With HISS, we obtain for V_O + Cl near the interface of a-HfO2 on a-SiO2 (2.7 Å from interface 1 on the amorphous HfO2 side) (remark: one site in one model; involves a charge at which the stack's own anions bond to each other; the same calculation in HSE06 missed its lab check) a transition level above valence band of amorphous HfO2 (+3/+1) of 1.23 eV.
With HISS, we obtain for interstitial-type O defect near the boundary of non-crystalline HfO2 on non-crystalline Al2O3 (z = 1.7 Å into a-Al2O3 (z = 0 at interface 1), bonding neighbors: q = +2, 2 Al + 1 Hf, and q = -2, 3 Al) (remark: one site in one model; a metastable level in HSE06; its depth differs with its charge; the same calculation in HSE06 missed its lab check) a transition level above valence band of amorphous HfO2 (0/-1) of 3.13 eV.